DFT results

Calculations on a surface Hf atom (bonded to 5 O and Cl, and to F of the adsorbate; 2.8 Å below the adsorbate-free surface's top heavy atom) beside reacted HF (split into F (on Hf) and H (on Cl)) on chlorinated m-HfO$_2$($\bar{1}$11) slab with Cl densities of 2.3 nm⁻² (terminal) and 6.9 nm⁻² (bridging) (θ = 0.76 nm⁻²) with HSE06 ΔSCF on r2SCAN+rVV10 geometries (remark: its lab check passed, but had no case like this; its calibration, in a metal, may not carry over; other products may be lower; less sure for a transition metal in a compound) yield a BE(Hf 4f7/2) relative to E$_{vac}$ of the surface prior to adsorption (single-line experimental calibration) of 23.25 eV.